First-principles data

the gas-phase dissociation AcOtBu → OtBu + CH3CO (parent molecule: tert-butyl acetate) was studied in ωB97M-V//ωB97X-D3(BJ) (remark: not checked against measurements), where its bond dissociation energy at 0 K equals 4.19 eV.